Computed values

KBC$_{9}$N$_{3}$F$_{5}$ [P2$_{1}$/c, #14] | DFT (r2SCAN) | electrons per atom (filled shells, N 2p) 3.6 | band centre from the valence band top (filled shells, N 2p) -2.91 eV | electrons per atom (filled shells, F 2p) 5.3 | band centre from the valence band top (filled shells, F 2p) -5.87 eV
K2AgPu3O12 [R-3m] | r2SCAN+U | electrons per atom (filled shells, Pu 5f) 4.8 | band centre from the valence band top (filled shells, Pu 5f) -2.03 eV | electrons per atom (filled shells, O 2p) 4.4 | band centre from the valence band top (filled shells, O 2p) -2.40 eV
Pt$_{12}$AgGa$_{3}$ [P4/mmm, #123] | DFT (r2SCAN) | electrons per atom (filled shells, Pt 5d) 8.9 | band centre from the Fermi level (filled shells, Pt 5d) -3.37 eV | electrons per atom (filled shells, Ag 4d) 9.8 | band centre from the Fermi level (filled shells, Ag 4d) -4.45 eV | electrons per atom (filled shells, Ga 4s) 1.2 | band centre from the Fermi level (filled shells, Ga 4s) -7.05 eV
La$_{2}$AgAu$_{3}$ [Fmmm, #69] | DFT (r2SCAN) | electrons per atom (filled shells, La 5d) 2.2 | band centre from the Fermi level (filled shells, La 5d) -2.58 eV | electrons per atom (filled shells, La 4f) 0.2 | band centre from the Fermi level (filled shells, La 4f) -2.17 eV | electrons per atom (filled shells, Ag 4d) 9.8 | band centre from the Fermi level (filled shells, Ag 4d) -5.08 eV